Calculated properties

orthorhombic B2CrF2O3 (Cmc21); r2SCAN+rVV10; total magnetic moment per atom 0.00 Bohr magnetons per atom
trigonal Al4CeGe2Ni2 (P-3m1); r²SCAN; enthalpy of formation -0.61 eV per atom
Sr2CoIrO6 (P-1); r2SCAN+U; enthalpy of formation -1.99 eV per atom
monoclinic La2NiO6Ru (P21/c), double counting: following, kelvin: 1200; PBEsol+DMFT at 1200 K; DMFT magnetic-ion character of the band-edge states (lesser of the two edge values, 0 if there is no gap or a broad band defines it) 73 %
tetragonal PbS (I4mm); PBE; total magnetic moment per atom 0.00 Bohr magnetons per atom
orthorhombic Ba2GeMn2Sb3 (Imm2); r²SCAN; enthalpy of formation -0.69 eV per atom
cubic Eu3Ga4Ni4 (I-43m); PBE; ρ 7.71 g cm⁻³; decomposition energy ΔE_d (compound minus competing phases) -20 meV atom⁻¹; cohesive energy 3.71 eV per atom; total density of states (TDOS) at E_F 0.83 per eV per atom
Cs2HfS3 (C2/m); r²SCAN; total magnetic moment per atom 0.00 Bohr magnetons per atom
MnAlSi (P4/nmm); r²SCAN; maximum local moment m_max 2.20 μB; J_s 0.60 T; absolute DOS spin polarization at E_F 25 %; ferromagnetic stabilization energy relative to the lowest competing magnetic order 21 meV per magnetic atom
rhombohedral Cl6CrLiV (R3); r2SCAN+rVV10; total magnetic moment per atom 0.67 Bohr magnetons per atom
Ge3Te2Se (P31m); r2SCAN+D4; enthalpy of formation -0.04 eV per atom
trigonal Pt2Se6Zr (P-31m); r2SCAN+rVV10; total magnetic moment per atom 0.00 Bohr magnetons per atom